First-principles data

amorphous Al2O3 surface at a coverage of 7.2 OH per nm², C atom (bonded to 3 H and C; one of 3 alike) of intact adsorbed tBuOH, coverage 0.90 per nm² by r²SCAN ΔSCF on r²SCAN+rVV10 geometries (remark: one small patch, and a learned potential made the glass; the surface is metastable, as it has a lower form) → core-level C 1s binding energy (from the vacuum level of the adsorbate-free surface, calibrated to one measured line) 290.74 eV
Si(100)-p(2×2) (clean, buckled dimers), C atom (bonded to H, O and 2 C) of intact adsorbed AlMe2(OiPr), coverage 0.85 per nm² by HSE06 ΔSCF on r²SCAN+rVV10 geometries (remark: its lab check passed, but had no case like this; at best metastable, as a reacted form is lower; less sure, as electrons probably drifted into a level that the hole pulls down) → core-level C 1s binding energy (from the vacuum level of the adsorbate-free surface, calibrated to one measured line) 291.88 eV
fluorinated monoclinic HfO2(-111), with 18.3 F per nm², C atom (in C2H6In; bonded to 3 H and In; one of 2 alike) of reacted InMe3 (split into C2H6In (on F) and CH3 (on Hf)), coverage 0.76 per nm² by r²SCAN ΔSCF on r²SCAN+rVV10 geometries (remark: its lab check passed, but had no case like this; the surface is metastable, as it has a lower form; other products may be lower) → core-level C 1s binding energy (from the vacuum level of the adsorbate-free surface, calibrated to one measured line) 290.45 eV
Mo(110) (clean surface), C atom (bonded to 2 H and 2 C; C-C 1.51 to 1.52 Å) of intact adsorbed BuNH2, coverage 0.89 per nm² by RPBE ΔSCF on r²SCAN+rVV10 geometries (remark: its lab check passed, but had no case like this) → core-level C 1s binding energy (from the Fermi level, calibrated to one measured line) 285.02 eV
α-quartz SiO2(0001) with 9.7 geminal silanols per nm², C atom (in C12H33N4Zr; bonded to 2 H, N and C; C-N 1.45 Å, C-C 1.53 Å; one of 3 alike) of reacted Zr(NEtMe)4 (turned into C12H33N4Zr (with H from the slab, on O)), coverage 0.70 per nm² by PBEsol ΔSCF on r²SCAN+rVV10 geometries (remark: its lab check passed, but had no case like this; other products may be lower) → core-level C 1s binding energy (from the vacuum level of the adsorbate-free surface, calibrated to one measured line) 290.71 eV
gaseous (2,4-dimethylpentadienyl)(ethylcyclopentadienyl)ruthenium (Ru(EtCp)(dmpd)), C atom (bonded to 3 C and Ru; C-C 1.42 to 1.50 Å, C-Ru 2.23 Å), isolated molecule by r²SCAN ΔSCF on r²SCAN+rVV10 geometries (remark: its lab check passed, but lacked some of these elements) → core-level C 1s binding energy (from the vacuum level, calibrated to one measured line) 290.13 eV, core-level C 1s binding-energy shift (relative to C bonded to 4 H in gaseous CH4) -0.71 eV, initial-state part of the C 1s shift (relative to C bonded to 4 H in gaseous CH4) 1.19 eV, final-state (screening) part of the C 1s shift (relative to C bonded to 4 H in gaseous CH4) -1.90 eV
Ru(0001) (clean surface), C atom (in C9H15Pt; bonded to H, 2 C and Pt, and to Ru of the surface; C-C 1.46 to 1.48 Å, C-Pt 2.42 Å, C-surface Ru 2.24 Å; one of 2 alike) of the adsorbed product of the step Pt(MeCp)Me3 → C9H15Pt* + H* (Pt(MeCp)Me3 dissociates at a C-H bond of the ring's methyl), coverage 0.99 per nm² by PBEsol ΔSCF on r²SCAN+rVV10 geometries (remark: its lab check passed, but had no case like this; the product may have lower forms) → core-level C 1s binding energy (from the Fermi level, calibrated to one measured line) 284.74 eV
Ir(111) surface with a 1/4 ML (2×2) oxygen overlayer in fcc hollow sites, C atom (in C4H10Al; bonded to 2 H, C and Al) of reacted AlEt3 (split into C4H10Al (on Ir and O) and C2H5 (on O)), coverage 0.98 per nm² by RPBE ΔSCF on r²SCAN+rVV10 geometries (remark: its lab check passed, but had no case like this; other products may be lower) → core-level C 1s binding energy (from the Fermi level, calibrated to one measured line) 283.19 eV
a-Si3N4 surface at coverages of 4.3 nm⁻² for NH2 and 4.3 nm⁻² for NH, C atom (bonded to 3 H and C) of intact adsorbed MeCHO, coverage 0.86 per nm² by PBEsol ΔSCF on r²SCAN+rVV10 geometries (remark: its lab check passed, but had no case like this; one small patch, and a learned potential made the glass; the surface is metastable, as it has a lower form; at best metastable, as a reacted form is lower) → core-level C 1s binding energy (from the vacuum level of the adsorbate-free surface, calibrated to one measured line) 289.18 eV
bare RuAl(110), C atom (in C14H17Ru; bonded to 3 C and Ru; one of 2 alike) of reacted Ru(EtCp)2 (split into C14H17Ru (on Al and Ru) and H (on Ru)), coverage 1.00 per nm² by PBEsol ΔSCF on r²SCAN+rVV10 geometries (remark: its lab check passed, but had no case like this; other products may be lower) → core-level C 1s binding energy (from the Fermi level, calibrated to one measured line) 284.81 eV
W(110) (clean surface), C atom (bonded to H, O and C, and to 2 W of the surface) of intact adsorbed MeCHO, coverage 0.88 per nm² by PBEsol ΔSCF on r²SCAN+rVV10 geometries (remark: its lab check passed, but had no case like this) → core-level C 1s binding energy (from the Fermi level, calibrated to one measured line) 285.85 eV
clean NiSi(010) (Pnma setting, b the shortest axis), C atom (bonded to H and 2 C, and to Ni of the surface) of intact adsorbed hexafluoroacetylacetone (enol), coverage 0.89 per nm² by RPBE ΔSCF on r²SCAN+rVV10 geometries (remark: its lab check passed, but had no case like this; the thin slab distorts; the surface is metastable, as it has a lower form) → core-level C 1s binding energy (from the Fermi level, calibrated to one measured line) 284.67 eV